First-principles data

Formula; System; Theory; Remark; O 1s initial-state shift vs. the substrate line [eV]
bare hexagonal La2O3(0001); O atom (bonded to C, and to 2 La of the surface) of intact adsorbed acetic acid, coverage 0.83 per nm²; r²SCAN ΔSCF on r²SCAN+rVV10 geometries; "its lab check passed, but had no case like this; the substrate's O line converged slowly; at best metastable, as a reacted form is lower"; 0.58